Computed values

Formula	Symmetry	System	Functional	Remark	Result	experiment
(100) AlGa4P5 surface	Imm2, orthorhombic	5.8 Å thin film	DFT-PBEsol	-	IP 5.52 eV	-
B1 ScAs	-	neutral interstitial Cu (Cu_i), supercell of 32 atoms	vdW-DF-C09	-	N(E) within ~0.4 eV of EF 0.178 states/eV per atom	-
NbTaC2	R-3m, rhombohedral	P at the C position (PC), 1/14 substitution	MACE-MPA-0 (machine-learned potential)	-	substitution energy E_sub 0.72 eV	-
Mo2WNbS8	P3m1, trigonal	neutral vacancy on the S sublattice (VS) (site 5 of 8), supercell of 36 atoms	rev-vdW-DF2	doubtful	N(E) within ~0.4 eV of EF 0.237 states/eV per atom	-
Mg4Se3S	Pm-3m, cubic	-	PET-OMat-S (machine-learned potential)	-	Γ-point frequency of the computational cell's topmost phonon branch 228.4 cm^-1; alloy formation enthalpy from the Fm-3m parent compounds MgS and MgSe 16.40 meV/atom	-
PtIr	R-3m, rhombohedral	neutral antisite Pt on the Ir sublattice (PtIr), 32-site supercell, μ_Ir at the Ir-rich limit	DFT-PBEsol	doubtful	formation enthalpy -0.28 eV	-
PtPdSe2S2	P21/c	-	DFT (LDA)	-	minimum distance between any two atoms 2.141 Å	-
HfO2	-	(001) slab, thickness ~10 Å, S replacing the outermost O atoms	DFT (r2SCAN)	-	IP 7.16 eV	-
KBiS2	R-3m	(11-20) surface, 6.1 Å film	DFT-PBEsol	-	mean nearest-neighbour distance 2.841 Å; separation of the film's two opposite outermost atomic planes 4.481 Å; minimum distance between any two atoms 2.695 Å	-
(100) Ti5C2N3 surface	C2/m, monoclinic	6.7 Å thin film	PET-MAD-S 1.6 (machine-learned potential)	-	surface formation energy 2.16 J/m2	-
(100) orthorhombic ZnGeN2 surface	-	13.6 Å thin film	DFT-PBE	doubtful: it includes the strain energy of another functional's geometry	surface formation energy 1.77 J/m2	-
ZnMgO2	P3m1, trigonal	Mn at the Zn position (MnZn), +3% (0001) epitaxial strain, dopant fraction 1/9	DFT-PBEsol	-	a-axis lattice constant 3.365 Å; c-axis length 4.921 Å; ⟨d⟩ from the doped site to its 4 NNs 2.040 Å; volumetric strain based on volume per atom 0.389 %	-
(110) zinc-blende CuBr surface	-	8.1 Å thin film	DFT (r2SCAN)	-	electron affinity χ 3.52 eV	-
(110) Pb2SSe surface	P4mm, tetragonal	18.4 Å thin film	HSE06@PBE	-	IP 4.81 eV	-
rutile VO2	P42/mnm	(001) surface, 4.2 Å film	DFT-PBEsol	-	electron work function 4.78 eV	VO2 (P21/c): work function 4.81 eV
beta-AlGaO3	-	-	DFT-PBE	-	avg. distance from Al to its 6 NNs 1.947 Å	-
In6PAs5	Pm, monoclinic	-	DFT (r2SCAN)	-	V/N 28.0 Å³/atom	-
MoNb3S8	Cm, monoclinic	-	PBE+D3(BJ)	-	computed band gap 0.00 eV	-
3R-MoSSe	R3m	sheet, 1 layer	r2SCAN+rVV10	doubtful: it includes the strain energy of another functional's geometry	ΔEf -0.82 eV per atom	-
HfZrBa2O6	P4/mmm, tetragonal	-	DFT (r2SCAN)	-	computed band gap 3.85 eV	-
MoNb3S3Se2Te3	Pm, monoclinic	-	rev-vdW-DF2	-	N(E) within ~0.4 eV of EF 0.659 states/eV per atom; alloy formation enthalpy from the Pm parent compounds Mo4S3Se2Te3 and Nb4S3Se2Te3 15.07 meV/atom	-
(11-20) CoW surface	P-6m2, hexagonal	4.0 Å thin film	DFT-PBE	-	net spin moment 0.69 μ_B/atom	-
TiZrSi4	Pm, monoclinic	-	DFT (LDA)	-	N(E) within ~0.4 eV of EF 0.274 states/eV per atom	-
Ag2Co5	C2/m, monoclinic	-	r2SCAN+rVV10	-	net spin moment 1.32 μ_B/atom	-